We ran ωB97X-D3(BJ) on gaseous Co(NMe2)⁻ (quartet, anion of: (dimethylamido)cobalt) and found that its vibrational zero-point energy is 2.167 eV.